First-principles data

Within GGA-PBEsol, Cu2HgZrSe2Te2 [Fmm2] (-1% biaxial strain in the (100) plane) is found to have a lowest optical phonon at the zone centre (negative if imaginary) of 18.25 cm⁻¹.